Calculated properties

an O vacancy in amorphous InGaZnO4, 168-atom sample no. 1 by DD-PBE0 (remark: a learned potential made the glass; not checked against measurements; the highest saddle's energy is only estimated) -> long-range migration barrier from the deepest site (charge +2) 1.58 eV